* the aqueous cleavage of the Si-O bond of Si(OH)3-OSO2OH (a cluster model of SiO2 in sulfuric acid) by water, 3 further explicit waters, in pure water, associative path: B3LYP-D4/C-PCM (remark: this method missed its lab check) Gibbs free energy increase at 25 °C between the two points that define the ωB97M-V barrier 59.4 kJ mol⁻¹
* short-circuited CoSi2/o-HfO2/CoSi2 heterostructure (polar Pca2_1 phase, Co-terminated electrodes, all layers (001)-oriented), ferroelectric: 8 cation layers, single domain, electrodes: fluorite-type CoSi2 strained to the ferroelectric, interfaces: abrupt, polarization reference: cubic fluorite: r²SCAN+rVV10 (remark: not checked against measurements; the electrode is strained by up to 5.6%) out-of-plane electric field E_z inside the film (negative if antiparallel to P) 7.2 MV/cm
* slab model of the monoclinic Hf0.5Zr0.5O2 (010) surface (P21/c, free-standing, 6 cation layers), ordering: alternating Hf/Zr planes, surface substitution: O → 2 Cl, substitutions per face per cell: 1, cell area: 27 Å²: one-shot HSE06 on r²SCAN+rVV10 orbitals and geometries (remark: not checked against measurements; the k-mesh can miss a band edge) ionisation energy on the higher-vacuum-level side 8.49 eV, surface ionization potential on the side where the vacuum level lies lower 8.09 eV, electron affinity E_ea of the termination with the higher vacuum energy 3.81 eV, depth of the conduction band minimum below the lower of the two surface vacuum levels 3.41 eV, computed band-gap energy (counting any surface states) 4.68 eV
* conversion of adsorbed Ti(NH2)Cl4 to adsorbed Ti(HCl)(NH)Cl3 on the N/Ti-terminated TiN(100) surface: rev-vdW-DF2 (remark: this method puts whole depositions too far uphill) ΔE_rxn (species adsorbed separately) 1.28 eV
* low-density amorphous InGaZnO4 (5.24 g/cm³), O atom (bonded to 1 Ga and 2 Zn at 1.83 to 2.01 Å), no defects, quench #5: LAK on r²SCAN geometries (remark: such values missed their lab check; a learned potential made the glass) C_Q(¹⁷O) -4.44 MHz
* AlCl3 adsorbate on a clean In0.5Ga0.5As(110) substrate, molecularly adsorbed at 0.69 per nm²: RPBE-D3//r²SCAN+rVV10 (remark: the same calculation in r2SCAN+rVV10 missed its lab check; the alloy is an ordered stand-in; counts from the monomer, though the vapour can be largely dimers) electronic adsorption energy ΔE_ads, exothermic negative -1.87 eV
* gaseous IrCl(OH), name: chloro(hydroxo)iridium: r²SCAN-D4//ωB97X-D3(BJ) (remark: not checked against measurements; a ground state's spin is unsure) adiabatic ionization potential 9.18 eV
* a single Cu adatom on Si(111), with one CH3 on each top Si atom, unreacted with the surface: HSE06+D3(BJ)//r²SCAN+rVV10 (remark: the same calculation in r2SCAN+rVV10 missed its lab check; an atom lies within the surface) energy released on adsorbing a free atom from vacuum (positive if exothermic) 1.81 eV